Simulation summary

Formula, Space group, Theory, Calculated least direct gap [eV]
trigonal Cs1 H1 K1 P1, P3m1, r2SCAN+rVV10, 1.93